DFT results

## Al2GaScO6 (space group P-3m1, no. 164)
DFT-PBEsol results
elastic constant C13: 131.3 GPa
elastic constant C33: 341.1 GPa
elastic constant C44: 127.7 GPa
Poisson's ratio (Hill average): 0.289
longitudinal speed of sound in a polycrystal: 8.882 km/s
transverse speed of sound in a polycrystal: 4.840 km/s

## GaScO3 (space group P63/mmc, no. 194)
WC results
remark: doubtful: it includes the strain energy of another functional's geometry
formation energy: -2.54 eV/atom

## ordered Hf0.2Ti0.8S2 (space group P-3m1, no. 164)
HSE06+D3(BJ) results
computed band gap: 0.88 eV

## Ba2SrI6 (space group P-62m), +1.6% uniaxial strain along [11-20]
LAK results
computed smallest direct gap: 3.320 eV